Compound; Case; Method; Remark; Enthalpy relative to the separated reactants at 298 K [kJ/mol]
reactant complex (RC) for the ligand-exchange reaction CrO2Cl2 + AlI3 → CrO2ClI + AlClI2 in the gas phase; in the singlet electronic state; ωB97M-V//ωB97X-D3(BJ); not checked against measurements; -54.5
reactant-side complex in the gas-phase protolytic ligand exchange SnCl4 + (CH3)2NNH2 → Sn(CH3N(CH3)NH)Cl3 + HCl; in the singlet electronic state; PBE0-D3(BJ)//ωB97X-D3(BJ); not checked against measurements; -78.7
reactant complex (RC) of the protolysis Ta(CH3)3Cl2(g) + HI(g) → Ta(CH3)2Cl2I(g) + CH4(g); in the singlet electronic state; PBE0-D3(BJ)//ωB97X-D3(BJ); not checked against measurements; -9.9
product-side complex on the gas-phase ligand-exchange pathway from WF6 + GeH4 to WHF5 + GeH3F; in the singlet electronic state; PBE0-D3(BJ)//ωB97X-D3(BJ); not checked against measurements; 84.2
product complex of the gas-phase reaction MoH2Cp2 + SiH(NH2)3 → MoH3Cp + Si(NH2)3(cyclo[CHCHCHCHCH]); "singlet; second reactant: a molecular model of a hydride on nitride; surface modeled: silicon nitride"; r²SCAN-D4//ωB97X-D3(BJ); not checked against measurements; 54.7
the reactant complex of the gas-phase protolysis NiCl2 + PH3 → Ni(PH2)Cl + HCl; triplet; r²SCAN-D4//ωB97X-D3(BJ); not checked against measurements; -91.2
product-side complex on the gas-phase ligand-exchange pathway from Ti(C2H5)Cl3 + Zn(C2H5)2 to Ti(C2H5)2Cl2 + Zn(C2H5)Cl; in the singlet electronic state; PW6B95-D3(BJ)//ωB97X-D3(BJ); not checked against measurements; -48.6
intermediate species in the vapor-phase ligand exchange of SnCl2 with Ga(CH3)3 producing Sn(CH3)Cl and Ga(CH3)2Cl; S = 0, new bonds formed and old bonds not yet broken; ωB97M-V//ωB97X-D3(BJ); not checked against measurements; -50.8
the reactant complex of the gas-phase abstraction Ru(acac)3 + CH3 → Ru(CH3C(O)CHC(CH2)O)(acac)2 + CH4; "triplet; acac: acetylacetonate"; PBE0-D3(BJ)//ωB97X-D3(BJ); not checked against measurements; -9.2
the reactant complex of the gas-phase oxidative addition RuCl2(CO)2 + H2O → RuH(OH)Cl2(CO)2; singlet; PW6B95-D3(BJ)//ωB97X-D3(BJ); not checked against measurements; -104.6
reactant complex of the gas-phase abstraction Al(CH3CH(CH3)O)(CH3)2 + Br → Al(CH3C(CH3)O)(CH3)2 + HBr; doublet state; r²SCAN-D4//ωB97X-D3(BJ); not checked against measurements; -153.6
an intermediate of the gas-phase oxidative addition Ru(CH2CHCHCH2)(CO)2 + CH4 → RuH(CH2CHCHCH2)(CH3)(CO)2; singlet, with both the old and the new bonds; ωB97M-V//ωB97X-D3(BJ); not checked against measurements; -25.5
pre-reactive complex of the gas-phase protonolysis reaction MoO2I2 + (CH3)2NNH2 -> MoO2(CH3N(CH3)NH)I + HI; in the singlet electronic state; r²SCAN-D4//ωB97X-D3(BJ); not checked against measurements; -71.7
pre-reaction complex of the gas-phase oxidative addition NiCl2 + HI → NiHCl2I; spin multiplicity 3; PBE0-D3(BJ)//ωB97X-D3(BJ); not checked against measurements; -46.0
reactant complex of the gas-phase abstraction Sc(Me-amd)3 + H → Sc(CH3NC(CH3)NCH2)(Me-amd)2 + H2; "doublet; Me-amd: N,N'-dimethylacetamidinate"; PBE0-D3(BJ)//ωB97X-D3(BJ); not checked against measurements; -4.3
reactant-side complex in the gas-phase protolytic ligand exchange Al(CH3)2Cl + (CH3)3CNH2 → Al((CH3)3CNH)(CH3)2 + HCl; in the singlet electronic state; PBE0-D3(BJ)//ωB97X-D3(BJ); not checked against measurements; -130.1